Computed values

r²SCAN run on WGe2 (I4/mmm), -1% uniaxial strain along [110] finished: a = 3.308 Å, unit-cell edge length c = 8.199 Å, ρ_calc = 12.19 g/cm^3, avg. NN distance rNN = 2.668 Å, minimum first-shell coordination distance d_min of W = 2.680 Å, maximum first-shell bond length around tungsten = 2.768 Å; vs experiment: WGe2 (β, C11b MoSi2-type, I4/mmm): a = 3.32, c = 8.192 Å (high-pressure synthesised phase); unstrained WGe2 (MoSi2 type, I4/mmm): density = 12.1 g/cm³ (X-ray density, Ge-rich limit of homogeneity range, X-ray powder diffraction)
r2SCAN+D3(BJ) run on monoclinic AlBiSe (P2₁/m, #11), -1.2% uniaxial strain along [010] finished: a = 6.270 Å, unit-cell edge length b = 3.932 Å, unit-cell edge length c = 7.514 Å, ρ_calc = 5.865 g/cm^3, avg. NN distance rNN = 2.542 Å, minimum first-shell coordination distance d_min of Se = 2.453 Å
r²SCAN run on monoclinic Sn₄PbGeSi₂ (Cm, #8), +1.5% biaxial strain in the (001) plane finished: a = 14.77 Å, unit-cell edge length b = 4.423 Å, unit-cell edge length c = 7.594 Å, ρ_calc = 5.521 g/cm^3, avg. NN distance rNN = 2.613 Å, minimum first-shell coordination distance d_min of Si = 2.439 Å
r²SCAN run on Mg2ZnP2 (P3m1) finished: a = 4.010 Å, unit-cell edge length c = 6.543 Å, ρ_calc = 3.207 g/cm^3, avg. NN distance rNN = 2.515 Å
HSE run on monoclinic Ag₂Ga₂S₃Te (C2, #5), +1.5% biaxial strain in the (010) plane finished: a = 12.37 Å, unit-cell edge length b = 5.725 Å, unit-cell edge length c = 6.137 Å, ρ_calc = 4.993 g/cm^3, avg. NN distance rNN = 2.414 Å, minimum first-shell coordination distance d_min of Ag = 2.577 Å
HSE run on In3AlAs4 (Amm2) finished: a = 4.243 Å, unit-cell edge length b = 8.485 Å, unit-cell edge length c = 11.99 Å, ρ_calc = 5.162 g/cm^3, avg. NN distance rNN = 2.552 Å, mean separation ⟨d⟩ between indium and its 4 closest neighbors = 2.629 Å
r²SCAN run on rutile HfO2 (P42/mnm) finished: a = 4.816 Å, unit-cell edge length c = 3.206 Å, ρ_calc = 9.399 g/cm^3, avg. NN distance rNN = 2.078 Å, minimum first-shell coordination distance d_min of O = 2.078 Å, maximum first-shell bond length around oxygen = 2.081 Å; vs experiment: HfO2 (tetragonal, P42/nmc): density = 10.1 g/cm³
r²SCAN run on B8 AlP finished: a = 3.597 Å, unit-cell edge length c = 5.707 Å, ρ_calc = 3.009 g/cm^3, avg. NN distance rNN = 2.520 Å, minimum first-shell coordination distance d_min of Al = 2.520 Å, maximum first-shell bond length around aluminum = 2.520 Å; vs experiment: AlP (cubic, F-43m): density = 2.4 g/cm³ (300 K)